Computed values

| Crystal | Space group | System | Method | Remark | Result |
|---|---|---|---|---|---|
| wurtzite ZnO | P63mc | N on O's site next to a vacancy of Zn, net spin 0 μB at charge +3 and 1 μB at charge +2, in a metastable form at charge +2 | HISS | it has rearranged away from the named sites; the same atoms are lower as another defect; one charge is never the lowest (negative U); from an extrapolated curve; such values missed their lab check | energy released on relaxing charge state +2 from the equilibrium geometry of charge state +3 to its own 1.73 eV; Huang-Rhys parameter for charge state +2, from the relaxed geometry of charge state +3 51 |
| thermal ALD of CoAl on Al/Co-terminated CoAl(110) from Co(tmeda)Cl2, then AlH(CH3)2 | - | doses: 10 Pa for 2 s then 100 Pa for 10 s, with 5 s purges, tmeda: tetramethylethylenediamine | a mean-field microkinetic model on rev-vdW-DF2 (worse than guessing on published processes) | this model missed its lab check; the model has no sink for the precursor's carbon, so any that stays limits growth; no growth of CoAl, with solid C favoured; that may be false, as this functional puts deposition too far uphill | net Al GPC at 100 °C 0.00 atoms/nm²; net Co GPC at 100 °C 0.00 atoms/nm² |
| H-passivated Si(001)-(2×1) | - | reaction Si(SiH3)4(g) + H* → Si(SiH3)3* + SiH4(g) (exchange with a surface group; the two bonds swap partners) at a surface Ge atom next to Ge, lateral cell area of 2.36 nm² | RPBE//r2SCAN+rVV10 | not checked against measurements | E(separated products) − E(separated reactants) 0.22 eV |
| free-standing (001) slab of polar orthorhombic (Pca21) ZrO2 with 6 cation layers | - | Hf-doped in the outermost cation plane of the positive polar face, 1 Zr replaced per 1×2 cell of 53 Å², 2 OH⁻ per cell added to that face and 2 H⁺ to the negative face, polar axis c | r2SCAN on r2SCAN+rVV10 geometries | not checked against measurements; sensitive to the arrangement of H | change in E_vac(positive polar face) − E_vac(negative polar face) due to doping 0.06 eV |
| RuCl2(CO)3 adsorbed on Ru(0001) precovered with 10.1 O per nm² | - | 1.59 nm² cell | optB88-vdW//rev-vdW-DF2 | the same calculation in rev-vdW-DF2 missed its lab check on clean surfaces | energy of adsorption (negative = exothermic) -2.67 eV |
| diamond (carbon) | - | magnesium–vacancy pair, charge -2, spin 1, about D3d symmetry, nucleus: Mg with 6 C at 2.06 to 2.07 Å, part of the defect, 2.06 Å from the atom with the most spin | PBEsol on HSE06 geometries | - | e²qQ/h for ²⁵Mg -8.28 MHz; integrated spin magnetization in the atom's Voronoi volume 0.065 electrons |
| cleavage of hydrogen from surface-bound N(CH3)3, with CH3N(CH2)CH3 and H both staying adsorbed, on Ni2Al3(10-11) terminated by aluminum | - | - | harmonic transition-state theory on optB88-vdW//rev-vdW-DF2 | the same calculation in rev-vdW-DF2 missed its lab check on barriers | lg(k_fwd/s⁻¹) at 200 °C 1.1; lg(k_fwd/s⁻¹) at 300 °C 3.1; lg(k_fwd/s⁻¹) at 400 °C 4.5; log10 of the backward rate constant in site⁻¹ s⁻¹ at 300 °C and unit coverages -3.4; log10 of the reactive sticking coefficient at 300 °C -4.4 |
| aluminum nitride (AlN) | - | palladium atom occupying an aluminum lattice site, charge -1, spin 1, about Cs symmetry, nucleus: Pd with 4 N at 2.13 to 2.16 Å, part of the defect and with the most spin | r2SCAN on HSE06 geometries | transition-metal guests' couplings missed their lab check; the orbital term is left out, and may be large | isotropic hyperfine constant a_iso of palladium-105 69.4 MHz; dipolar ¹⁰⁵Pd hyperfine coupling constant T (A∥ = A_iso + 2T) -9.66 MHz |
| a free-standing (110) film of 6 cation layers cut from rutile (P42/mnm) TiO2 | - | 2×1 cell, bare, doped with 1 Al for Ti and 1 F for O per 38 Å² cell, dopants in the middle layers | r2SCAN+rVV10 | not checked against measurements | solution energy (taking up corundum and HF and giving off rutile TiO2 and H2O) -0.448 eV per Al; vacuum-level step change abs(ΔE_vac(doped) − ΔE_vac(undoped)) 0.20 eV |
| amorphous mixed oxide of indium, gallium and zinc in the atomic proportions 2:1:1 | - | O atom (bonded to 3 In and 1 Ga; 3.01 Å from the defect) at interstitial H (charge +1; as a hydroxyl; nearest metals In at 2.5 Å, In at 2.5 Å, Ga at 2.5 Å, Ga at 2.5 Å and In at 2.9 Å) | LAK on r2SCAN geometries | such values missed their lab check; a learned potential made the glass | C_Q(¹⁷O) -4.30 MHz |
| monoclinic hafnia | - | niobium atom occupying a hafnium lattice site adjacent to a sulfur atom occupying an oxygen lattice site, ground-state structure at each charge state q | HSE06 hybrid DFT | the supercell may bias an open shell's anisotropy; not checked against measurements | formation energy relative to the unstrained crystal at -1.5% hydrostatic volume strain, defect charge 0 42 meV; formation energy relative to the unstrained crystal at +1.5% hydrostatic volume strain, defect charge 0 -69 meV; E_form(ε_biax = -2%) − E_form(ε_biax = 0), (001) plane, q = 0 509 meV; E_form(ε_biax = +2%) − E_form(ε_biax = 0), (001) plane, q = 0 -479 meV; ΔE^f (q = 0, σ ∥ [100], ε = -1%) 11 meV; ΔE^f (q = 0, σ ∥ [100], ε = +1%) -19 meV |
| α-cristobalite SiO2(101) with 4.9 single silanols per nm² | - | reaction O-Ta(NMe2)4* + OH → O-Ta(NMe2)3(NMeCH2)* + H2O (hydrogen abstraction by a radical; following O-H* + Ta(NMe2)5 → O-Ta(NMe2)4* + HNMe2; the grafted Ta is bonded to one O of the surface), 1.63 nm² cell | rev-vdW-DF2//r2SCAN+rVV10 | not checked against measurements | net energy change from isolated reactants to isolated products -1.60 eV; reaction energy from isolated reactants to adsorbed products (before desorption) -1.83 eV; gaseous product desorption energy 0.23 eV |